Computed values

Calculations on P-4m2 AlGaAs2(112) [zincblende (110)] on I-42d ZnGeAs2(110), fit 2 with r2SCAN+rVV10 yield an interfacial separation energy per unit area of 1.73 J/m^2, a closest atomic contact across the interface of 2.41 Å and an interface dipole potential step of -0.07 eV.

Calculations on a film of Sn (100) on ZrO2 (101) (tetragonal zirconia structure) with r2SCAN+rVV10 (remark: this method failed a lab check: a work of adhesion's change between two substrates) yield an interfacial cleavage energy of 0.53 J/m^2, an adhesion work (no more than twice the surface energy of the metal) of 0.53 J/m^2 and a Young's contact angle of 97 °.

With r2SCAN+rVV10, we obtain for a F-43m BP (111)B/P6_3/mmc BN (0001) junction a work of separation (WoS) of 0.34 J/m^2, a minimum distance across the interface d_min of 3.00 Å and an interface dipole barrier of 0.43 eV.

With r2SCAN+rVV10, we obtain for Pmn21 WTe2(001) on Im-3m W(110) a work of separation (WoS) of 1.46 J/m^2, a minimum distance across the interface d_min of 2.69 Å and a Φ(film) − Φ(substrate) of -0.42 eV.

Calculations on a C2/m Nb6C5 (11-1)/P4_2/nmc HfO2 (101) junction with r2SCAN+rVV10 (remark: this method failed a lab check: work of separation) yield a work of separation (WoS) of 2.02 J/m^2.

With r2SCAN+rVV10, we obtain for a F-43m BN (110)/P4_2/nmc HfO2 (100) junction a work of separation (WoS) of 2.49 J/m^2, a minimum distance across the interface d_min of 1.55 Å and an interface dipole barrier of 2.55 eV.

With r2SCAN+rVV10, we obtain for an I4/mmm Pt2Si (100)/R-3m CuFeO2 (01-12) junction (remark: this method failed a lab check: work of separation) a work of separation (WoS) of 1.32 J/m^2.

With r2SCAN+rVV10, we obtain for Imm2 Cu2SnTe3(010) on P213 CoSi(110) a work of separation (WoS) of 1.23 J/m^2, a minimum distance across the interface d_min of 2.50 Å and a Φ(film) − Φ(substrate) of -0.51 eV.

With r2SCAN+rVV10, we obtain for a P2_13 PdGa (100)/P6/mmm YGa2 (0001) junction a work of separation (WoS) of 2.81 J/m^2, a minimum distance across the interface d_min of 2.69 Å and a Φ(film) − Φ(substrate) of 0.90 eV.

Calculations on a film of Ni (111) on Zr-ended SrZrO3 (101) (orthorhombic perovskite structure) with r2SCAN+rVV10 (remark: this method failed a lab check: a work of adhesion's change between two substrates) yield an interfacial cleavage energy of 1.54 J/m^2, an adhesion work (no more than twice the surface energy of the metal) of 1.54 J/m^2 and a Young's contact angle of 112 °.

With r2SCAN+rVV10, we obtain for a C2/m Al2O3 (100)/I4/mmm SnF4 (001) junction a work of separation (WoS) of 0.27 J/m^2, a minimum distance across the interface d_min of 2.22 Å and an interface dipole barrier of 0.06 eV.

With r2SCAN+rVV10, we obtain for a Pm-3m PrMg (111)/P4_2/mnm MoO2 (101) junction a work of separation (WoS) of 3.28 J/m^2 and a minimum distance across the interface d_min of 1.97 Å.

With r2SCAN+rVV10, we obtain for Cmcm Ca3VN3(010) on R-3c Cr2O3(0001) a work of separation (WoS) of 2.27 J/m^2, a minimum distance across the interface d_min of 1.96 Å and an interface dipole barrier of -1.43 eV.

Calculations on a Pmmn Cu3Al (100)/P6_3/mmc Lu (0001) junction with r2SCAN+rVV10 yield a work of separation (WoS) of 3.21 J/m^2, a minimum distance across the interface d_min of 2.66 Å and a Φ(film) − Φ(substrate) of 1.33 eV.

Calculations on Ru(0001) on Ga2O3(0001) (corundum structure) with r2SCAN+rVV10 (remark: this method failed a lab check: a work of adhesion's change between two substrates) yield an interfacial cleavage energy of 1.65 J/m^2, an adhesion work (no more than twice the surface energy of the metal) of 1.65 J/m^2 and a Young's contact angle of 119 °.

With r2SCAN+rVV10, we obtain for Fd-3m ZnGa2O4(100) on Amm2 BaTiO3(100) a work of separation (WoS) of 1.89 J/m^2, a minimum distance across the interface d_min of 1.84 Å and an interface dipole barrier of -0.05 eV.